Calculated properties

Calculations on SnCdCu2Se3S (No. 8) with r2SCAN+D3(BJ)+SOC yield an energy of mixing from Cu2CdSnSe4 and Cu2CdSnS4 in the I-42m structure of 1.802 meV/atom.